DFT results

| formula | system | theory | remark | result |
|---|---|---|---|---|
| pristine surface of amorphous InGaZnO₄ | surface In atom (bonded to 3 O; 1.3 Å below the adsorbate-free surface's top heavy atom) beside reacted Si2H6 (split into H3OSi (with O from the slab, with no bond to the surface) and SiH3 (on O)), surface coverage 0.86 nm⁻² | HSE06 ΔSCF on r2SCAN+rVV10 geometries | its lab check passed, but had no case like this; one small patch, and a learned potential made the glass; other products may be lower | In 3d5/2 BE shift from the substrate signal -0.35 eV |
| (101) face of alpha-cristobalite SiO₂ carrying 4.9 hydroxyls per square nanometre as single silanols | In atom (in C2H6In; bonded to 2 C, and to 2 O of the surface) of the adsorbed product of the step O-H* + InMe3 → O-InMe2* + CH4, surface coverage 0.61 nm⁻² | HSE06 ΔSCF on r2SCAN+rVV10 geometries | not checked against measurements; the product may have lower forms | indium 3d5/2 core-electron binding energy relative to that of In bonded to 3 C in an isolated In(CH₃)₃ molecule -0.01 eV |
| fluorinated bixbyite In₂O₃(111) surface (3.4 bridging F/nm²) | surface In atom (bonded to 5 O and F; 1.3 Å below the surface's top heavy atom; one of 3 alike) | PBEsol ΔSCF on r2SCAN+rVV10 geometries | its lab check passed, but had no case like this | In 3d5/2 BE shift from the substrate signal 0.27 eV |
| pristine InP (110) facet | surface In atom (bonded to 3 P, and to O of the adsorbate; 2.3 Å below the adsorbate-free surface's top heavy atom; one of 2 alike) beside reacted O3 (split into 3 × O (on In and P)), surface coverage 0.68 nm⁻² | HSE06 ΔSCF on r2SCAN+rVV10 geometries | its lab check passed, but had no case like this; other products may be lower | In 3d5/2 BE shift from the substrate signal 0.06 eV |
| pristine Cu(111) | In atom (in CH3In; bonded to C, and to 3 Cu of the surface) of reacted InMe3 (split into CH3In (on Cu) and 2 × CH3 (on Cu)), surface coverage 1.14 nm⁻² | r2SCAN ΔSCF on r2SCAN+rVV10 geometries | not checked against measurements; other products may be lower | core-level In 3d5/2 binding-energy shift (relative to In bonded to 3 C in gaseous InMe3, after adding the adsorbate-free surface's work function) -1.57 eV; initial-state part of the In 3d5/2 shift (relative to In bonded to 3 C in gaseous InMe3, after adding the adsorbate-free surface's work function) 1.68 eV; final-state (screening) part of the In 3d5/2 shift (relative to In bonded to 3 C in gaseous InMe3, after adding the adsorbate-free surface's work function) -3.25 eV |
| (111) surface of iridium with 25% of its fcc hollows occupied by oxygen in a 2×2 superstructure | In atom (bonded to 3 C, and to 3 Ir of the surface) of intact adsorbed InMe3, surface coverage 0.98 nm⁻² | PBEsol ΔSCF on r2SCAN+rVV10 geometries | not checked against measurements; at best metastable, as a reacted form is lower | core-level In 3d5/2 binding-energy shift (relative to In bonded to 3 C in gaseous InMe3, after adding the adsorbate-free surface's work function) -2.18 eV |
| gaseous tris(acetylacetonato)indium (In(acac)3) | In atom (bonded to 6 O), isolated molecule | HSE06 ΔSCF on r2SCAN+rVV10 geometries | its lab check passed, but lacked some of these elements | indium 3d5/2 core-electron binding energy relative to that of In bonded to 3 C in an isolated In(CH₃)₃ molecule -0.64 eV |
| (2×2)-O/Ru(0001) (0.25 ML, hcp hollow) | In atom (bonded to 3 Cl, and to 3 Ru of the surface) of intact adsorbed InCl3, surface coverage 0.99 nm⁻² | RPBE ΔSCF on r2SCAN+rVV10 geometries | not checked against measurements; partly dissociated, with a bond stretched by over 18%; at best metastable, as a reacted form is lower | XPS chemical shift of In 3d5/2 vs. In bonded to 3 Cl in InCl₃(g) (adsorbate-free surface work function added) -3.86 eV |
| gaseous indium trichloride (InCl3) | In atom (bonded to 3 Cl), isolated molecule | r2SCAN ΔSCF on r2SCAN+rVV10 geometries | its lab check passed, but lacked some of these elements | indium 3d5/2 core-electron binding energy relative to that of In bonded to 3 C in an isolated In(CH₃)₃ molecule 2.80 eV; initial-state part of the In 3d5/2 shift (relative to In bonded to 3 C in gaseous InMe3) 2.69 eV; final-state (screening) part of the In 3d5/2 shift (relative to In bonded to 3 C in gaseous InMe3) 0.11 eV |
| pristine AlN (101̄0) facet | In atom (bonded to 3 C, and to 2 N and Al of the surface) of intact adsorbed InMe3, surface coverage 1.08 nm⁻² | PBEsol ΔSCF on r2SCAN+rVV10 geometries | not checked against measurements; partly dissociated, with a bond stretched by over 18%; at best metastable, as a reacted form is lower | indium 3d5/2 core-electron binding energy relative to that of In bonded to 3 C in an isolated In(CH₃)₃ molecule -0.60 eV |
| clean (1̄11) face of HfO₂ in the monoclinic phase | In atom (bonded to 3 C, and to O of the surface) of intact adsorbed InMe3, surface coverage 0.76 nm⁻² | PBEsol ΔSCF on r2SCAN+rVV10 geometries | not checked against measurements | indium 3d5/2 core-electron binding energy relative to that of In bonded to 3 C in an isolated In(CH₃)₃ molecule -1.42 eV |
| hydroxylated α-Al2O3(0001), with 15.3 bridging OH per nm² | In atom (bonded to 3 C, and to O of the surface) of intact adsorbed InEt3, coverage 0.73 per nm² | r2SCAN ΔSCF on r2SCAN+rVV10 geometries | not checked against measurements | core-level In 3d5/2 binding-energy shift (relative to In bonded to 3 C in gaseous InEt3) -1.94 eV; initial-state part of the In 3d5/2 shift (relative to In bonded to 3 C in gaseous InEt3) -1.02 eV; final-state (screening) part of the In 3d5/2 shift (relative to In bonded to 3 C in gaseous InEt3) -0.92 eV |